Computed values

Crystal; Space group; System; Theory; e²qQ/h of ²⁷Al [MHz]; ∫(ρ↑ − ρ↓) dV over the atom's Voronoi cell [electrons]
wurtzite aluminium nitride; P6_3mc, hexagonal; Pt replacing Al, charge +2, spin 1/2, about Cs symmetry, nucleus: Al with 4 N at 1.86 to 1.95 Å, 3.23 Å from the atom with the most spin, mean of 2 alike; DD-PBE0 on HSE06 geometries; 7.08; 0.007